Computed values

crystal, system, theory, Wiberg index of the scissile Si–Cl bond to the leaving group, IAO charge on the central Si atom [e], IAO partial charge of the leaving chlorine atom [e], Wiberg bond index of the newly formed Si–O bond
intermediate in the aqueous cleavage of the Si-Cl bond of SiH2(SiH3)-Cl (a cluster model of silicon after a halogen's etch) by acid hydrolysis with H3O⁺, "3 further explicit waters, etchant at 1 mol/L, associative path; at this point: adduct", ωB97M-V/SMD//B3LYP-D4, 0.67, 0.64, -0.50, 0.21